First-principles data

Compound	Symmetry	System	Functional	Result
Ti3Si0.25As0.75	P42/n	random solid solution	r²SCAN	E_mix -3.1 meV/atom; mixing enthalpy interaction parameter -0.066 eV per shared site; net magnetic spin moment μ_spin 0.00 μB per atom; crystallographic density Dx 5.24 g cm⁻³; volume expansion relative to Vegard's rule -0.1 %
VOTe	Pmmn	-	r²SCAN+rVV10	calculated Eg 0.0 eV